Calculated properties

r2SCAN ΔSCF on r2SCAN+rVV10 geometries predicts that an N atom (in C6H17HfN2O; bonded to 2 C and Hf; one of 2 alike) of the adsorbed product of the step O-Hf(NEtMe)3* + H2O → O-Hf(NEtMe)2(OH)* + HNEtMe (earlier: Hf(NEtMe)4 binds at O-H and loses NEtMe as HNEtMe) on (101) face of alpha-cristobalite SiO₂ carrying 4.9 hydroxyls per square nanometre as single silanols (surface coverage 0.61 nm⁻²) (remark: its lab check passed, but had no case like this; the product may have lower forms) has a core-level N 1s binding energy (from the vacuum level of the adsorbate-free surface, calibrated to one measured line) of 402.72 eV.
r2SCAN+rVV10 gives pseudomorphic Pt on TiN(111) with a full monolayer of O on the next N sites (remark: this method missed its lab check on wetting; an idealized termination) an energy per atom to add monolayer 1 from the unstrained bulk metal (negative if it wets) of 1.94 eV, an energy per atom to add monolayer 2 from the unstrained bulk metal of 0.08 eV, an energy per atom to add monolayer 3 from the unstrained bulk metal of 0.07 eV, a change in surface energy from the first monolayer, against the bulk metal of 4.03 J/m² and a binding energy per atom of the first monolayer against free atoms (positive if bound) of 4.17 eV.
ωB97M-V/SMD//B3LYP-D4 predicts that the aqueous cleavage of the P-O bond of [PH(O)2-OCH2CH3]⁻ by acid hydrolysis with H3O⁺ (3 more waters included explicitly, 1 mol dm⁻³ etchant, proceeds directly with no adduct) (remark: this method missed its lab check) has a Gibbs energy barrier at 25 °C (largest rise from the reactants or any minimum reached first) of 103.2 kJ/mol, a log10 of the Eyring rate per bond in s⁻¹ (25 °C, 1 mol/L of etchant) of -5.3 and a log10 of the second-order Eyring rate constant per bond in L mol⁻¹ s⁻¹ (25 °C, dilute limit) of -5.3.
PBEsol on rescaled r2SCAN geometries gives a free-standing (001) nanofilm (thickness 1.07 nm) of TiSi₂ (space group Fddd, #70) (axes a, b, c in increasing length, film of 5 atomic layers with an ordered O adsorbate layer of 5.1 atoms per nm² on top, conduction along [100] at 300 K) (remark: not checked against measurements) a ballistic conductance per width of 6.23 G₀/nm, a ballistic conductance per cross-sectional area of 0.455 ×10¹⁵ S/m², a ratio to the bulk's ballistic conductance per area of 0.676 and a ratio to the bulk's conductivity (at the same constant relaxation time) of 0.382.
r2SCAN+rVV10 predicts that GeH4 adsorbed on unpassivated, adsorbate-free p(2x2) Si(100) with asymmetric surface dimers (1.18 nm² supercell) has a shortest distance from the molecule's H to the surface's Si of 1.78 Å and an elongation of the molecule's most stretched Ge-H bond on adsorption of 7 %.
RPA@PBEsol//r2SCAN+rVV10 gives RuCp2 adsorbed on hydroxylated anatase TiO2(001), with 4.7 terminal OH per nm² (molecularly adsorbed at 0.78 per nm²) (remark: not checked against measurements; the real surface's reconstruction is left out) an adsorption energy (negative if bound) of -0.63 eV.
r2SCAN predicts that a substitutional boron impurity at the oxygen site (B_O) in YAG (Y₃Al₅O₁₂) (remark: the spin is unsure) has a unpaired electrons (charge -2) of 1.
PBE0-D3(BJ)//ωB97X-D3(BJ) predicts that IrI₂⁻ formation by electron attachment to gas-phase IrOI₂ with loss of a neutral oxygen atom (remark: not checked against measurements; includes a large, rough spin-orbit shift) has a thermochemical threshold energy at 0 K of 1.18 eV.